DFT results

Task: estimate the DD-PBE0 on HSE06 geometries result for a Ta atom occupying a Si lattice site (TaSi) in 4H-silicon carbide (4H polytype, charge 0, spin 1/2, on the quasi-cubic site of Si, about C1 symmetry, nucleus: Si with 4 C at 1.85 to 1.89 Å, 3.15 Å from the atom with the most spin, mean of 2 alike) (remark: not fully relaxed; the isotropic part lacks core polarization).
Answer: Si-29 contact hyperfine constant -57.1 MHz and ²⁹Si dipolar hyperfine coupling T (A∥ = a$_{iso}$ + 2T) -2.64 MHz

Task: estimate the PBEsol on HSE06 geometries result for Se on Si's site next to interstitial Cl in diamond cubic Si in Fd-3m (charge 0, spin 1/2, about Cs symmetry, nucleus: Si with 4 Si at 2.36 to 2.37 Å, 5.84 Å from the atom with the most spin, mean of 2 alike) (remark: probably depends on the cell's size; sensitive to the k-mesh; the isotropic part lacks core polarization).
Answer: Si-29 contact hyperfine constant -20.3 MHz and ²⁹Si dipolar hyperfine coupling T (A∥ = a$_{iso}$ + 2T) -0.14 MHz